We ran PET-OMat-S (machine-learned potential) on Sc₃AlN₄ (R3̄m, rhombohedral) ((0001) plane strained biaxially by -1%) and found that its strain energy per atom is 3.290 meV per atom and its average in-plane normal stress (+ tensile, − compressive) is -4.994 GPa.
We ran r2SCAN+rVV10 on Ta₃Pd (Pm3̄n, cubic) and found that its mean atomic volume is 17.1 A^3/atom.